DFT results

Ru in P63/mmc, Hf on Ru's site at the prismatic ⟨a⟩ edge dislocation, Burgers vector 1/3⟨11-20⟩, line along [0001], glide plane (1-100), one defect per 8.5 Å of line | DFT (PBEsol) | Hf nearest-neighbour distance in bulk: 2.69 Å | net charge on the hafnium atom from Löwdin population analysis, in the bulk: -0.04 e
(2×1) Ge(100) with one hydrogen atom chemisorbed on each atom of the surface dimers, etch step (*Ge)2(*GeH)GeF + HCl(g) → (*Ge)2GeClF + *GeH2 (HCl breaking the Ge-Ge dimer bond), computational cell spanning 1.28 nm² in the surface plane | rev-vdW-DF2//r2SCAN+rVV10 (remark: r2SCAN+rVV10 missed its lab check on barriers) | E_act (adsorbed reactants → TS): 1.24 eV | TS energy relative to isolated reactants: 0.91 eV | reverse barrier: 1.61 eV
OH* + * → H* + O* on Ir(211), with * a surface site | r2SCAN+rVV10//rev-vdW-DF2 (remark: the same calculation in rev-vdW-DF2 missed its lab check) | activation energy from the adsorbed reactant: 0.99 eV
complex formed between MoBr4 and SiH3 prior to the gas-phase abstraction yielding MoBr3 and SiH3Br, quartet PES | ωB97X-D3(BJ) | Mo–Br distance (bond broken in the reaction): 2.39 Å | Mayer bond order for the molybdenum–bromine bond that undergoes cleavage in the reaction: 1.09 | d(Si–Br) for the bond formed by the reaction: 3.08 Å | MBO of the Si–Br bond that forms in the reaction: 0.11
AlN, substitutional silicon impurity at the aluminum site, charge state +1, free-carrier scattering neglected, directionally averaged | HSE06 (partly with r2SCAN force constants) + T-matrix and Boltzmann transport (remark: the same calculation in r2SCAN missed its lab check on dopants that give free carriers; the defect's scattering is probably a little low) | lattice thermal conductivity at room temperature for a defect concentration of 1 × 10¹⁷ cm⁻³: 340 W m⁻¹ K⁻¹ | κL at room temperature with 1 × 10¹⁸ defects/cm³: 340 W m⁻¹ K⁻¹ | κL at room temperature with 1 × 10¹⁹ defects/cm³: 336 W m⁻¹ K⁻¹ | phonon thermal conductivity at room temperature and a defect density of 1 × 10²⁰ cm⁻³: 303 W m⁻¹ K⁻¹ | lattice thermal conductivity at room temperature for a defect concentration of 1 × 10²¹ cm⁻³: 193 W m⁻¹ K⁻¹
an adlayer of Cp on Al-terminated γ-TiAl(110), 1.83 nm² cell | RPBE//rev-vdW-DF2 (remark: not checked against measurements) | ΔEf per adsorbate at 3.8 nm^-2 vs. CH4(g) and H2(g), mean: 7.09 eV | ΔEf per adsorbate at 4.4 nm^-2 vs. CH4(g) and H2(g), mean: 7.17 eV
a-InGaZnO4 (low density, 5.24 g/cc), Ga atom (bonded to 4 O; 2.48 Å from the defect) at interstitial H (charge +1; as a hydroxyl; nearest metals Ga at 2.5 Å, Zn at 2.5 Å, Zn at 2.9 Å, In at 3.1 Å and In at 3.4 Å) | LAK on r2SCAN geometries (remark: such values missed their lab check; a learned potential made the glass) | nuclear quadrupole coupling constant C_Q of ⁷¹Ga: -15.3 MHz
reaction Ta((CH3)3CN)(N(CH3)2)* → Ta((CH3)3CN)* + N(CH3)2* on N-terminated ε-TaN(10-11) | harmonic transition-state theory on r2SCAN+rVV10//rev-vdW-DF2 (remark: the same calculation in rev-vdW-DF2 missed its lab check on barriers; only an estimate, as no saddle converged) | log10 of the rate constant of the forward reaction in s⁻¹ at 200 °C: 6.4 | log10 of the rate constant of the forward reaction in s⁻¹ at 300 °C: 7.6 | log10 of the rate constant of the forward reaction in s⁻¹ at 400 °C: 8.4 | log10(k_rev/s⁻¹) at 300 °C, per site at unit coverages: 10.9
isolated V⁰–As⁰ atom pair, collision: head-on, energy: CM frame, electronic state: lowest found | scalar-relativistic ωB97M-V (remark: not checked against measurements) | distance of closest approach at 1000 eV: 0.537 Å | distance of closest approach at 3000 eV: 0.3777 Å
aqueous cleavage of the Si-O bond of Si(CH3)2-O in the ring Si(CH3)2O(SiH2O)2 (a cluster model of a low-k organosilicate) by water (helped by H3PO4), 3 additional explicit water molecules, 1 M etchant, direct pathway without adduct formation | r2SCAN-D4/SMD//B3LYP-D4 (remark: this method missed its lab check) | effective activation Gibbs energy at 25 °C (maximum rise above the lowest preceding minimum, reactants included): 90.2 kJ/mol | base-10 logarithm of the per-bond Eyring rate in s⁻¹ at 25 °C and an etchant concentration of 1 mol L⁻¹: -3.0
non-crystalline In–Ga–Zn oxide with [In]:[Ga]:[Zn] = 1:1:2, Ga atom (bonded to 4 O at 1.84 to 1.91 Å), defect-free, melt-quenched sample 3 | r2SCAN with semicore states (remark: such values missed their lab check; a learned potential made the glass; the sign means little, as η is near 1) | nuclear quadrupole coupling constant C_Q of ⁷¹Ga: -12.9 MHz
the reaction MoO(OH)Br2* + H* → MoOBr2* + H2O* on Si-terminated Mo3Si(110) | optB88-vdW//rev-vdW-DF2 (remark: this method puts whole depositions too far uphill) | ΔE of reaction with adsorbates at infinite separation: 0.24 eV